First-principles data

L12 Mg₃In (Pm3̄m), neutral In vacancy, 32-site supercell by PBEsol -> near-Fermi-level density of states (DOS, window half-width ≈ 0.4 eV) 0.421 states/eV per atom
HfMoN₂ (P6̄m2), Zr on the Hf site, doped with 25% zirconium by PBEsol (remark: doubtful: differences from other cells or methods may come from unequal k-meshes, smearings or other settings) -> near-Fermi-level density of states (DOS, window half-width ≈ 0.4 eV) 0.540 states/eV per atom
NbWTa2S6Se2 (Pm) by LDA -> near-Fermi-level density of states (DOS, window half-width ≈ 0.4 eV) 0.536 states/eV per atom
HfZrTiN3 (P3m1) by PBE -> near-Fermi-level density of states (DOS, window half-width ≈ 0.4 eV) 0.339 states/eV per atom
Ni₄SiGe₃ (Pm), Al on the Ge site (site 3 of 3), doped with 16.7% aluminum by rev-vdW-DF2 -> near-Fermi-level density of states (DOS, window half-width ≈ 0.4 eV) 0.302 states/eV per atom
TiCrC2 (R-3m), neutral C interstitial, 28-atom cell by WC -> near-Fermi-level density of states (DOS, window half-width ≈ 0.4 eV) 0.550 states/eV per atom
Ti₂Al₅ (R3̄m), Si on the Al site (site 1 of 3), doped with 20% silicon by PW91 -> near-Fermi-level density of states (DOS, window half-width ≈ 0.4 eV) 0.674 states/eV per atom
AgCuIn₄ (I422) by PBE -> near-Fermi-level density of states (DOS, window half-width ≈ 0.4 eV) 0.373 states/eV per atom
SrCuP (P6₃/mmc) by PBEsol -> near-Fermi-level density of states (DOS, window half-width ≈ 0.4 eV) 0.151 states/eV per atom
TaSiC2 (R3m), neutral C-on-Si antisite, 28-atom cell by r²SCAN -> near-Fermi-level density of states (DOS, window half-width ≈ 0.4 eV) 0.344 states/eV per atom
Hf₂CO (R3̄m), neutral interstitial O, 28-site supercell by r²SCAN -> near-Fermi-level density of states (DOS, window half-width ≈ 0.4 eV) 0.206 states/eV per atom
Ta3W4Mo (Pmm2), Nb substituting for Ta (12-fold site), 16.7% Nb by PBEsol -> near-Fermi-level density of states (DOS, window half-width ≈ 0.4 eV) 0.768 states/eV per atom